Computed values

ZrTeSe2 (P2_1/m) by r²SCAN+rVV10 → interband threshold energy Eib 0.58 eV, solar absorptance of an opaque sample 60 %, luminous transmittance T_lum for a 10 nm thin film 40 %, width of the hyperbolic region 0.00 eV, interband ε2 averaged over 800–2500 nm 5.0
Sr2Ni15Cu2 (R-3m) by DFT-r2SCAN → average Sr Bader charge 1.31 e, average Ni Bader charge -0.18 e, average Cu Bader charge 0.06 e